r2SCAN+D3(BJ) gives Hf2PtSe2S2Te2 (space group Cm) an enthalpy of mixing ΔH_mix from the Cm end members Hf2PtSe4Te2 and Hf2PtS4Te2 of -8.889 meV atom⁻¹.